monoclinic Sc5Al2P7 [C2/m, no. 12], +2% biaxial strain in the (010) plane, other dimensions held by PET-OMAD-S (machine-learned potential) → E_strained − E_unstrained 10.73 meV/atom, average in-plane normal stress (+ tensile, − compressive) 4.603 GPa